Simulation summary

r2SCAN+rVV10, for one domain at 0 K predicts that NaLi3I4 [Pca21] has a size of the longitudinal piezoelectric coefficient d along c of 54.3 pC/N.

r2SCAN+rVV10, for one domain at 0 K gives KGeI3 [Cc] a size of the longitudinal piezoelectric coefficient d along c of 34.6 pC/N.

a symmetry test for piezoelectricity predicts that trigonal Na3SbAs2F18 [P-3] has a size of the longitudinal piezoelectric coefficient d along c of 0.0 pC/N, a largest coupling of a longitudinal thickness vibration of 0.0 %, a largest longitudinal piezoelectric strain coefficient of 0.0 pC/N, a largest longitudinal piezoelectric stress coefficient of 0.00 C/m², a largest transverse coefficient e31,f of a clamped film of 0.00 C/m² and a largest longitudinal piezoelectric voltage coefficient of 0 mV m/N.

LDA, for one domain at 0 K predicts that rhombohedral lead(II) zirconate [R3m] has a size of the longitudinal piezoelectric coefficient d along c of 2.9 pC/N.

r2SCAN, for one domain at 0 K predicts that InOOH-type scandium oxide hydroxide has a size of the longitudinal piezoelectric coefficient d along c of 4.8 pC/N.

PBEsol, for one domain at 0 K predicts that hexagonal sodium tin trifluoride [P6_3mc] has a size of the longitudinal piezoelectric coefficient d along c of 13.9 pC/N.

r2SCAN, for one domain at 0 K gives orthorhombic indium oxide hydroxide [Pmn2_1] a size of the longitudinal piezoelectric coefficient d along c of 4.9 pC/N.

r2SCAN+rVV10, for one domain at 0 K gives Li2SiO3 [Cmc21] a size of the longitudinal piezoelectric coefficient d along c of 10.4 pC/N.

r2SCAN, for one domain at 0 K predicts that triclinic potassium iodate [P1] has a size of the longitudinal piezoelectric coefficient d along c of 22.3 pC/N.

r2SCAN, for one domain at 0 K gives Ac2Ge3O9 [I23] a size of the longitudinal piezoelectric coefficient d along c of 0.0 pC/N.

r2SCAN+rVV10, for one domain at 0 K gives hexagonal MgBa2Cl6 [P-62m] a size of the longitudinal piezoelectric coefficient d along c of 0.0 pC/N.

r2SCAN, for one domain at 0 K gives monoclinic cadmium(II) iodate [P2_1] a size of the longitudinal piezoelectric coefficient d along c of 0.0 pC/N.

r2SCAN, for one domain at 0 K gives monoclinic NaRbSiO3 [P2_1] a size of the longitudinal piezoelectric coefficient d along c of 0.0 pC/N.

r2SCAN, for one domain at 0 K gives Bi2(IO3)3(IO4) [P212121] a size of the longitudinal piezoelectric coefficient d along c of 0.0 pC/N.

r2SCAN, for one domain at 0 K gives rhombohedral Ti2DyNaO6 [R3] a size of the longitudinal piezoelectric coefficient d along c of 23.2 pC/N.

r2SCAN, for one domain at 0 K predicts that Sr4BiSbO [I4mm] has a size of the longitudinal piezoelectric coefficient d along c of 22.4 pC/N.

r2SCAN, for one domain at 0 K predicts that hexagonal Cs2Mo3O12Te [P6_3] has a size of the longitudinal piezoelectric coefficient d along c of 23.4 pC/N.

LDA, for one domain at 0 K gives monoclinic GaMgCa2N3 [Cm] a size of the longitudinal piezoelectric coefficient d along c of 0.9 pC/N.

r2SCAN, for one domain at 0 K gives NaPbF3 [P63] a size of the longitudinal piezoelectric coefficient d along c of 19.9 pC/N.

r2SCAN, for one domain at 0 K predicts that Na2BaOsH6 [F-43m] has a size of the longitudinal piezoelectric coefficient d along c of 0.0 pC/N.

r2SCAN, for one domain at 0 K gives monoclinic NbBaSbO6 [Pc] a size of the longitudinal piezoelectric coefficient d along c of 16.2 pC/N.

r2SCAN, for one domain at 0 K predicts that FrV3O6(TeO3)2 [P63] has a size of the longitudinal piezoelectric coefficient d along c of 1.1 pC/N.

a symmetry test for piezoelectricity gives trigonal lanthanum oxyselenide [P-3m1] a size of the longitudinal piezoelectric coefficient d along c of 0.0 pC/N, a largest coupling of a longitudinal thickness vibration of 0.0 %, a largest longitudinal piezoelectric strain coefficient of 0.0 pC/N, a largest longitudinal piezoelectric stress coefficient of 0.00 C/m², a largest transverse coefficient e31,f of a clamped film of 0.00 C/m² and a largest longitudinal piezoelectric voltage coefficient of 0 mV m/N.

r2SCAN, for one domain at 0 K predicts that MoO3 [Pc] has a size of the longitudinal piezoelectric coefficient d along c of 77.6 pC/N.